Calculated properties

Task: estimate the r²SCAN-D4//ωB97X-D3(BJ) result for the dissociative attachment process e + SnO₂ → O⁻ + SnO in the gas phase (remark: not checked against measurements).
Answer: reaction threshold energy from thermochemistry at 0 K 1.12 eV

Q: What does PBE0-D3(BJ)//ωB97X-D3(BJ) give for the CH₂CH₂SH⁺ (isomerized) + SH + 2e⁻ channel in electron-impact ionization of gas-phase HSCH₂CH₂SH (parent molecule: 1,2-ethanedithiol) (remark: not checked against measurements)?
A: The reaction threshold energy from thermochemistry at 0 K is 9.76 eV.